compound	symmetry	system	functional	result	lab value
Fe2RhP	I-4	-	DFT (r2SCAN)	ρ 8.39 g/cm^3; cohesive energy (E_coh) 4.88 eV per atom; electronic density of states at the Fermi level N(EF) 0.621 per eV per atom	-
cubic MnF3	Pm-3m, cubic	-	DFT (PBE)	ρ 3.22 g/cm^3; decomposition energy (negative if stable) -92 meV/atom; cohesive energy (E_coh) 4.29 eV per atom; electronic density of states at the Fermi level N(EF) 0.14 per eV per atom	MnF3 (C2/c): cohesive energy = 4.12 eV per atom (heats of formation); MnF3 (triclinic, distorted rhombohedral, P-1): density = 3.66 g/cm³ (powder, X-ray diffraction)
orthorhombic NaCuCl3	Pnma, orthorhombic	-	DFT (r2SCAN)	ρ 3.05 g/cm^3; decomposition energy (negative if stable) 29 meV/atom; cohesive energy (E_coh) 3.03 eV per atom	-
SiO2	P4122	-	DFT (r2SCAN)	ρ 2.31 g/cm^3; cohesive energy (E_coh) 6.45 eV per atom	SiO2 (hexagonal quartz-like): density = 2.65 g/cm³; SiO2 (phase not stated): cohesive energy = 6.26 eV per atom
rhombohedral LiNiFeO3	R3m, rhombohedral	-	DFT (r2SCAN)	ρ 4.92 g/cm^3; cohesive energy (E_coh) 4.84 eV per atom	-
monoclinic AgIn5Po8	C2, monoclinic	NM calculation	r2SCAN+rVV10	ρ 7.45 g/cm^3; cohesive energy (E_coh) 2.81 eV per atom; electronic density of states at the Fermi level N(EF) 0.006 per eV per atom	-
CsBaCl3	P4/nmm	-	r2SCAN+rVV10	ρ 3.80 g/cm^3; decomposition energy (negative if stable) 67 meV/atom; cohesive energy (E_coh) 4.07 eV per atom	-
rhombohedral Ca4FeO5	R-3m, rhombohedral	-	r2SCAN+U+rVV10	ρ 3.83 g/cm^3; decomposition energy (negative if stable) 28 meV/atom	-
cubic Rb2NaSnF6	Fm-3m, cubic	-	DFT (r2SCAN)	ρ 4.18 g/cm^3; cohesive energy (E_coh) 3.92 eV per atom	-
triclinic PdTeS	P-1, triclinic	-	r2SCAN+rVV10	ρ 6.34 g/cm^3; cohesive energy (E_coh) 3.59 eV per atom	-
Bi2InGaO6	Pm	-	r2SCAN+rVV10	ρ 8.14 g/cm^3; decomposition energy (negative if stable) 51 meV/atom; cohesive energy (E_coh) 4.39 eV per atom	-
tetragonal Cs3ZnH5	I4/mcm, tetragonal	-	DFT (r2SCAN)	ρ 3.75 g/cm^3; cohesive energy (E_coh) 2.01 eV per atom	-
orthorhombic PN2H	P212121, orthorhombic	-	DFT (r2SCAN)	ρ 2.57 g/cm^3; cohesive energy (E_coh) 4.30 eV per atom	-
BeCO3	Fddd	-	DFT (r2SCAN)	ρ 1.80 g/cm^3; decomposition energy (negative if stable) 76 meV/atom; cohesive energy (E_coh) 5.97 eV per atom	-
orthorhombic Np2In5Sn	Pbam, orthorhombic	-	DFT (r2SCAN)	ρ 9.57 g/cm^3; decomposition energy (negative if stable) -31 meV/atom; cohesive energy (E_coh) 3.42 eV per atom; electronic density of states at the Fermi level N(EF) 0.46 per eV per atom	-
tetragonal SrLaNiO4	I4mm, tetragonal	-	r2SCAN+rVV10	ρ 6.48 g/cm^3; decomposition energy (negative if stable) -11 meV/atom; cohesive energy (E_coh) 5.93 eV per atom; electronic density of states at the Fermi level N(EF) 0.12 per eV per atom	-
orthorhombic CrAsO4	Cmcm, orthorhombic	-	DFT (r2SCAN)	ρ 4.77 g/cm^3; cohesive energy (E_coh) 4.72 eV per atom	-
monoclinic Ca(HSO4)2·H2O	P2/c, monoclinic	-	r2SCAN+rVV10	ρ 2.34 g/cm^3; cohesive energy (E_coh) 4.36 eV per atom	-
orthorhombic KFe2S3	Cmcm, orthorhombic	-	DFT (r2SCAN)	ρ 2.97 g/cm^3; decomposition energy (negative if stable) -32 meV/atom; cohesive energy (E_coh) 4.08 eV per atom	density = 3.1 g/cm³ (rasvumite, measured specific gravity)
tetragonal AgI	P4/nmm	-	r2SCAN+rVV10	ρ 6.27 g/cm^3; cohesive energy (E_coh) 2.58 eV per atom	AgI (iodyrite, P63mc): density = 5.7 g/cm³ (calculated from X-ray cell); AgI (phase not stated): cohesive energy = 109 kcal/mol, or 2.36 eV per atom
hexagonal TlNiCl3	P63/mmc, hexagonal	-	r2SCAN+rVV10	ρ 5.46 g/cm^3; decomposition energy (negative if stable) 11 meV/atom; cohesive energy (E_coh) 3.41 eV per atom	-
Cs3VSe4	Pnma	-	r2SCAN+rVV10	ρ 4.30 g/cm^3; decomposition energy (negative if stable) -71 meV/atom; cohesive energy (E_coh) 3.59 eV per atom	-
Ag3Ni2F7	Amm2	-	r2SCAN+U	ρ 6.11 g/cm^3	-
CdMn4O5	I-4	-	r2SCAN+U	ρ 4.95 g/cm^3	-
SbCl5	P63/mmc	-	r2SCAN+D4	ρ 2.64 g/cm^3; decomposition energy (negative if stable) 22 meV/atom	-
orthorhombic GdNi3IrB	C222, orthorhombic	-	DFT (r2SCAN)	ρ 11.28 g/cm^3; decomposition energy (negative if stable) -12 meV/atom; cohesive energy (E_coh) 5.73 eV per atom; electronic density of states at the Fermi level N(EF) 0.60 per eV per atom	-
Na3GdCl6	P21/c	-	r2SCAN+rVV10	ρ 2.96 g/cm^3; decomposition energy (negative if stable) 20 meV/atom; cohesive energy (E_coh) 3.90 eV per atom	-
hexagonal KNbS2	P63/mmc, hexagonal	-	DFT (PBE)	ρ 4.01 g/cm^3; decomposition energy (negative if stable) 6 meV/atom; cohesive energy (E_coh) 4.70 eV per atom	-
rhombohedral Ni2MnTeO6	R3, rhombohedral	-	DFT (r2SCAN)	ρ 6.15 g/cm^3; cohesive energy (E_coh) 4.50 eV per atom	-
orthorhombic MnCoGe4	Aea2, orthorhombic	-	DFT (r2SCAN)	ρ 7.18 g/cm^3; decomposition energy (negative if stable) 154 meV/atom; cohesive energy (E_coh) 3.88 eV per atom; electronic density of states at the Fermi level N(EF) 0.31 per eV per atom	-
rhombohedral ZrH	R-3m, rhombohedral	-	DFT (r2SCAN)	ρ 5.75 g/cm^3; decomposition energy (negative if stable) 89 meV/atom; cohesive energy (E_coh) 4.41 eV per atom; electronic density of states at the Fermi level N(EF) 0.60 per eV per atom	-
rhombohedral AgGe2SbTe4	R-3m, rhombohedral	-	DFT (r2SCAN)	ρ 6.62 g/cm^3; cohesive energy (E_coh) 2.82 eV per atom	-